Simulation summary

1. BiHP4O12 in P-1, (010) surface, ending in H (out of HO) over O, O, P, O (out of HO) and PO, from the bulk band edges: r2SCAN meta-GGA electron affinity χ 2.61 eV
2. α-Be3N2, (110) slab, outermost layer Be6N4, subsurface Be2N, from the bulk band edges: HSE06 hybrid DFT electron affinity χ 1.29 eV
3. rocksalt ScN, (110) slab, outermost layer a half-occupied layer of ScN, subsurface ScN, from the bulk band edges: r2SCAN meta-GGA electron affinity χ 3.38 eV
4. CaAlF5 in P21/c, (011) surface, ending in F over 2 F and Al, from the bulk band edges: HSE06 hybrid DFT electron affinity χ 0.56 eV
5. TiBr2 in P-3m1, (10-13) surface, ending in Br over Br, Ti and Br, from the bulk band edges: r²SCAN+U+rVV10 electron affinity χ 3.57 eV
6. Zn4P6N12Se in I-43m, (211) slab, outermost layer a half-occupied layer of N, subsurface 2 P, from the bulk band edges: r2SCAN meta-GGA electron affinity χ 2.33 eV
7. Sb2Se3 in P2_1/m, (100) slab, outermost layer Se, subsurface SbSe, from the bulk band edges: HSE06 hybrid DFT electron affinity χ 4.53 eV [observed: Sb2Se3 (Pnma): electron affinity 4.15 eV]
8. Na2PtSe2 in Cmc2_1, (010) slab, outermost layer Se, subsurface Na, from the bulk band edges: HSE06 hybrid DFT electron affinity χ 2.97 eV
9. Ba3Al2P4 in Pnma, (011) slab, outermost layer Ba, subsurface P, from the bulk band edges: r²SCAN+rVV10 electron affinity χ 1.39 eV
10. lacunar spinel AlMo4S8 in F-43m, (111) slab, outermost layer Mo, subsurface 3 S, from the bulk band edges: r2SCAN meta-GGA electron affinity χ 3.27 eV
11. Pb5Zr2Ti3O15 in Pmm2, (100) slab, outermost layer Pb5O5, subsurface Zr2Ti3O10, from the bulk band edges: r2SCAN meta-GGA electron affinity χ 2.54 eV
12. chalcopyrite AgGaSe2, (102) slab, outermost layer Se, subsurface Ag2Ga2Se2, from the bulk band edges: r²SCAN+rVV10 electron affinity χ 4.82 eV
13. Zn2Fe3VO8 in C2/m, (100) slab, outermost layer FeVO4, subsurface Zn, from the bulk band edges: r²SCAN+U electron affinity χ 4.38 eV
14. Cr2(CN2)3 in R-3c, (01-12) slab, outermost layer N, subsurface C, from the bulk band edges: HSE06 hybrid DFT electron affinity χ 4.01 eV
15. ZrSi2O6 in C2/c, (100) slab, outermost layer 2 O, subsurface Si and O, from the bulk band edges: HSE06 hybrid DFT electron affinity χ 2.85 eV
16. Ba3Sb4 in Fdd2, (100) slab, outermost layer 2 Sb, subsurface 3 Ba, from the bulk band edges: r²SCAN+rVV10 electron affinity χ 3.17 eV
17. MgCdGe2As4 in I-4, (110) slab, outermost layer As, subsurface CdGe, from the bulk band edges: HSE06 hybrid DFT electron affinity χ 4.26 eV
18. ZB InAs, (110) slab, outermost layer InAs, subsurface InAs, from the bulk band edges: HSE06 hybrid DFT electron affinity χ 4.77 eV [observed: electron affinity 4.9 eV (single crystal, (110) face, photoelectric threshold minus gap)]
19. CdS in R3m, (10-14) surface, ending in S over Cd, from the bulk band edges: r²SCAN+rVV10 electron affinity χ 4.41 eV [observed: CdS (P63mc): electron affinity 4.5 eV (n-type)]
20. CaFe2Sb2(PO4)6 in R-3, (10-14) slab, outermost layer a half-occupied layer of O, subsurface 2 O and FeSb, from the bulk band edges: HSE06 hybrid DFT electron affinity χ 4.36 eV
21. forsterite (Mg2SiO4) in Pnma, (110) slab, outermost layer 2 O, subsurface SiO, from the bulk band edges: HSE06 hybrid DFT electron affinity χ 2.47 eV
22. K2B12F12 in C2/c, (011) slab, outermost layer F (out of B2F), subsurface a half-occupied layer of F, F (out of 3 F), B, B, BF, F, 2 F (out of 3 F), a half-occupied layer of F, 2 B (out of B2F) and BF, from the bulk band edges: HSE06 hybrid DFT electron affinity χ 4.21 eV
23. Rb2PtAs2 in Cmcm, (010) slab, outermost layer Rb, subsurface 2 As, from the bulk band edges: r²SCAN+rVV10 (remark: The ionisation energy lies outside the usual range, so it may be wrong) electron affinity χ 0.86 eV
24. ZnBeSe2 in Cm, (30-1) slab, outermost layer Zn2Be2Se3, subsurface Se, from the bulk band edges: HSE06 hybrid DFT electron affinity χ 2.83 eV